Relaxed structures from a DFT study of Ru(acac)3 adsorbed on Ru(0001) precovered with 23.9 B per nm²

They can include metastable forms and reference structures, such as a clean host or a free molecule. Learned potentials proposed many of the starting structures, and made any amorphous part.

A slab (B38C15H21O6Ru101), relaxed in rev-vdW-DF2 with the first 50 atoms held:
181
Lattice="13.5531 0 0 -6.7765 11.7373 0 0 0 30" pbc="T T F"
Ru 0 1.565 6
Ru 2.711 1.565 6
Ru 5.421 1.565 6
Ru 8.132 1.565 6
Ru 10.842 1.565 6
Ru -1.355 3.912 6
Ru 1.355 3.912 6
Ru 4.066 3.912 6
Ru 6.777 3.912 6
Ru 9.487 3.912 6
Ru -2.711 6.26 6
Ru 0 6.26 6
Ru 2.711 6.26 6
Ru 5.421 6.26 6
Ru 8.132 6.26 6
Ru -4.066 8.607 6
Ru -1.355 8.607 6
Ru 1.355 8.607 6
Ru 4.066 8.607 6
Ru 6.776 8.607 6
Ru -5.421 10.955 6
Ru -2.711 10.955 6
Ru 0 10.955 6
Ru 2.711 10.955 6
Ru 5.421 10.955 6
Ru 1.355 0.782 8.138
Ru 4.066 0.782 8.138
Ru 6.777 0.782 8.138
Ru 9.487 0.782 8.138
Ru 12.198 0.782 8.138
Ru 0 3.13 8.138
Ru 2.711 3.13 8.138
Ru 5.421 3.13 8.138
Ru 8.132 3.13 8.138
Ru 10.843 3.13 8.138
Ru -1.355 5.477 8.138
Ru 1.355 5.477 8.138
Ru 4.066 5.477 8.138
Ru 6.777 5.477 8.138
Ru 9.487 5.477 8.138
Ru -2.711 7.825 8.138
Ru 0 7.825 8.138
Ru 2.711 7.825 8.138
Ru 5.421 7.825 8.138
Ru 8.132 7.825 8.138
Ru -4.066 10.172 8.138
Ru -1.355 10.172 8.138
Ru 1.355 10.172 8.138
Ru 4.066 10.172 8.138
Ru 6.777 10.172 8.138
Ru 0.005 1.576 10.224
Ru 10.83 1.566 10.214
Ru 1.376 3.89 10.223
Ru 6.779 3.893 10.247
Ru 9.488 3.883 10.235
Ru 2.742 6.23 10.227
Ru -2.699 6.254 10.208
Ru -0.015 6.259 10.222
Ru 8.124 6.295 10.197
Ru -1.355 8.613 10.232
Ru 0.02 10.951 10.248
Ru 5.43 10.951 10.228
Ru 8.133 1.549 10.273
Ru 2.736 1.579 10.258
Ru 5.425 1.552 10.253
Ru -1.355 3.91 10.293
Ru 4.061 3.887 10.304
Ru 5.412 6.298 10.27
Ru -4.058 8.618 10.287
Ru 1.36 8.598 10.277
Ru 4.079 8.601 10.251
Ru 6.764 8.596 10.287
Ru -5.416 10.935 10.296
Ru -2.745 10.968 10.253
Ru 2.709 10.956 10.292
Ru 12.232 0.776 12.314
Ru 1.359 5.471 12.296
Ru 6.794 5.499 12.305
Ru 9.484 5.456 12.291
Ru -1.363 10.175 12.32
Ru 4.114 0.747 12.414
Ru 6.851 0.732 12.433
Ru 1.309 0.782 12.383
Ru -0.045 3.113 12.45
Ru 8.138 3.148 12.39
Ru 2.647 7.739 12.405
Ru -2.682 7.811 12.416
Ru -0.023 7.806 12.418
Ru 4.077 10.248 12.417
Ru 9.45 0.78 12.475
Ru 5.457 3.092 12.47
Ru -1.325 5.454 12.459
Ru 4.056 5.455 12.536
Ru 6.767 10.198 12.462
Ru 10.85 3.188 12.554
Ru 8.197 7.874 12.563
Ru 2.689 3.088 12.674
Ru 5.381 7.872 12.661
Ru 1.388 10.056 12.68
Ru -4.072 10.271 12.72
B 3.794 8.752 13.813
B 10.868 1.579 13.866
B 1.226 3.964 13.928
B 6.708 4.002 13.898
B -2.836 6.033 13.91
B 5.478 6.119 13.859
B 2.686 1.296 14.038
B 5.579 1.405 13.98
B 13.53 0.034 14.091
B 4.16 3.96 14.112
B 9.864 4.358 14.141
B 2.655 4.846 14.063
B 8.371 6.343 14.116
B 1.206 7.137 14.134
B -0.16 10.483 14.144
B 1.483 11.612 14.117
B 4.075 2.161 14.217
B -1.315 2.658 14.167
B 7.12 8.799 14.212
B -2.885 8.957 14.22
B -1.244 9.067 14.158
B -0.372 4.339 14.275
B -2.031 4.483 14.291
B 8.26 4.526 14.259
B -3.839 7.397 14.256
B 2.15 8.67 14.312
B 0.427 8.758 14.283
B -4.578 8.969 14.317
B 2.943 10.29 14.293
B 3.802 11.724 14.26
B 1.698 0.09 14.391
B 6.663 7.246 14.365
B -5.707 10.303 14.35
B 12.175 0.894 14.607
B 1.112 5.495 14.571
B 6.946 5.582 14.595
B 6.741 0.298 14.846
B 5.416 2.999 14.863
H 8.878 2.119 15.762
H -2.797 11.027 15.785
O 6.18 3.085 16.145
C 6.545 0.688 16.447
C 6.972 2.1 16.714
C 8.441 2.387 16.739
H 2.945 6.898 16.751
H -1.687 10.064 16.755
C -2.349 10.941 16.792
H 8.642 3.445 16.943
H 7.24 0.006 16.975
H 2.155 5.312 17.027
C 5.192 0.442 17.063
H 8.509 6.505 17.263
C 2.891 6.025 17.416
H 8.92 1.77 17.511
H 5.234 7.23 17.453
H -3.152 10.812 17.527
O 4.19 4.076 17.636
C 4.231 5.364 17.572
C 5.376 6.169 17.663
O 4.705 1.289 17.851
H 7.438 7.795 17.867
C 6.665 5.775 18.061
C 7.791 6.774 18.057
Ru 5.785 2.999 18.212
H 2.551 6.372 18.406
O 6.994 4.597 18.453
H 8.333 6.734 19.013
O 7.221 1.872 19.217
O 4.978 3.298 20.012
H 9.517 1.413 20.444
H 1.742 11.689 20.439
C 7.41 1.785 20.48
C 8.609 0.96 20.87
C 5.433 3.07 21.19
C 6.606 2.367 21.47
H 8.721 0.88 21.957
H 3.562 3.182 22.225
H 4.467 4.703 22.178
C 4.571 3.614 22.296
H 6.884 2.224 22.512
H 4.991 3.394 23.284

A slab (B38C15H21O6Ru101, net moment 0.8 μB), relaxed in rev-vdW-DF2 with the first 50 atoms held:
181
Lattice="13.5531 0 0 -6.7765 11.7373 0 0 0 30" pbc="T T F"
Ru 0 1.565 6
Ru 2.711 1.565 6
Ru 5.421 1.565 6
Ru 8.132 1.565 6
Ru 10.842 1.565 6
Ru -1.355 3.912 6
Ru 1.355 3.912 6
Ru 4.066 3.912 6
Ru 6.777 3.912 6
Ru 9.487 3.912 6
Ru -2.711 6.26 6
Ru 0 6.26 6
Ru 2.711 6.26 6
Ru 5.421 6.26 6
Ru 8.132 6.26 6
Ru -4.066 8.607 6
Ru -1.355 8.607 6
Ru 1.355 8.607 6
Ru 4.066 8.607 6
Ru 6.776 8.607 6
Ru -5.421 10.955 6
Ru -2.711 10.955 6
Ru 0 10.955 6
Ru 2.711 10.955 6
Ru 5.421 10.955 6
Ru 1.355 0.782 8.138
Ru 4.066 0.782 8.138
Ru 6.777 0.782 8.138
Ru 9.487 0.782 8.138
Ru 12.198 0.782 8.138
Ru 0 3.13 8.138
Ru 2.711 3.13 8.138
Ru 5.421 3.13 8.138
Ru 8.132 3.13 8.138
Ru 10.843 3.13 8.138
Ru -1.355 5.477 8.138
Ru 1.355 5.477 8.138
Ru 4.066 5.477 8.138
Ru 6.777 5.477 8.138
Ru 9.487 5.477 8.138
Ru -2.711 7.825 8.138
Ru 0 7.825 8.138
Ru 2.711 7.825 8.138
Ru 5.421 7.825 8.138
Ru 8.132 7.825 8.138
Ru -4.066 10.172 8.138
Ru -1.355 10.172 8.138
Ru 1.355 10.172 8.138
Ru 4.066 10.172 8.138
Ru 6.777 10.172 8.138
Ru 0.001 1.578 10.228
Ru 5.419 1.561 10.222
Ru 10.842 1.577 10.217
Ru 9.503 3.868 10.238
Ru -2.674 6.263 10.212
Ru -0.012 6.254 10.235
Ru 8.091 6.289 10.207
Ru -1.355 8.617 10.239
Ru 4.078 8.605 10.24
Ru 0.02 10.937 10.24
Ru 5.429 10.945 10.221
Ru 2.728 1.568 10.25
Ru 8.164 1.573 10.251
Ru -1.369 3.919 10.308
Ru 1.381 3.907 10.254
Ru 4.059 3.895 10.283
Ru 6.788 3.905 10.276
Ru 2.727 6.227 10.25
Ru 5.416 6.291 10.274
Ru -4.058 8.618 10.284
Ru 1.35 8.611 10.273
Ru 6.758 8.591 10.286
Ru -5.414 10.933 10.293
Ru -2.747 10.953 10.252
Ru 2.707 10.957 10.283
Ru 9.493 5.48 12.206
Ru 6.833 0.787 12.285
Ru 12.213 0.768 12.3
Ru -1.353 10.203 12.329
Ru 4.131 0.732 12.385
Ru 1.295 0.766 12.379
Ru 9.444 0.804 12.45
Ru -0.006 3.122 12.375
Ru 5.482 3.074 12.43
Ru 8.145 3.146 12.428
Ru 1.333 5.517 12.366
Ru 6.8 5.465 12.37
Ru -0.031 7.795 12.429
Ru 2.628 7.782 12.384
Ru 6.759 10.188 12.445
Ru 4.051 10.254 12.414
Ru 4.05 5.441 12.526
Ru -1.378 5.49 12.453
Ru -2.708 7.821 12.451
Ru 2.705 3.079 12.591
Ru 5.37 7.857 12.649
Ru 8.167 7.87 12.555
Ru 10.885 3.217 12.671
Ru 1.313 10.156 12.763
Ru -4.092 10.278 12.762
B 1.263 3.993 13.828
B 3.824 8.723 13.797
B 10.841 1.532 13.909
B -2.931 6.071 13.921
B 5.44 6.105 13.868
B 2.699 1.243 13.996
B 5.72 1.343 13.986
B -1.21 2.24 14.045
B 4.15 3.851 14.049
B 9.723 4.411 14.054
B 2.722 4.808 14.102
B 8.323 6.269 14.066
B 1.341 7.153 14.12
B -1.322 8.904 14.064
B 6.734 11.681 14.106
B 4.12 2.042 14.171
B -3.943 7.4 14.241
B 7.078 8.786 14.203
B 6.609 3.888 14.296
B 8.126 4.498 14.323
B 0.412 8.686 14.287
B 2.145 8.675 14.297
B -2.961 8.927 14.257
B -4.639 8.957 14.336
B 2.954 10.171 14.29
B -0.359 10.262 14.313
B 1.913 11.666 14.312
B 3.7 11.654 14.251
B 1.663 0.083 14.386
B 7.036 0.051 14.416
B 6.608 7.247 14.39
B -5.727 10.28 14.351
B -2.236 4.685 14.538
B 12.048 0.604 14.586
B -0.06 3.31 14.552
B 5.401 2.892 14.73
B 6.877 5.601 14.664
B 1.384 5.617 14.876
C -0.184 3.971 15.988
C -1.676 4.286 16.029
O 0.535 5.294 15.975
H 11.375 3.304 16.178
H -2.084 10.036 16.633
H 9.557 6.019 16.811
H 4.285 8.77 16.832
H -0.16 2.05 16.918
H 1.407 2.895 16.998
C 0.319 3.029 17.073
H 9.393 4.29 17.141
C -2.145 5.082 17.204
O -0.639 8.002 17.182
C -0.23 9.215 17.334
H 3.653 10.388 17.267
H -0.935 11.266 17.254
C 9.935 5.196 17.445
C -1.318 10.248 17.393
O 2.195 7.463 17.489
C 2.238 8.755 17.479
C 3.631 9.322 17.524
C 1.12 9.603 17.461
H 1.318 10.675 17.482
Ru 0.505 6.463 17.767
O -1.381 5.63 18.03
H 0.078 3.387 18.082
H -1.806 10.174 18.38
O 1.746 5.044 18.459
H 9.741 5.447 18.495
H 4.042 9.187 18.538
H 4.257 4.283 18.803
C 2.467 5.21 19.506
O 0.398 7.367 19.522
H 3.16 3.186 19.654
C 3.576 4.205 19.665
C 2.27 6.213 20.474
C 1.257 7.18 20.468
H 4.144 4.355 20.59
H 2.934 6.202 21.337
H 1.152 9.154 21.283
C 1.084 8.114 21.635
H 0.081 7.984 22.067
H 1.836 7.942 22.413
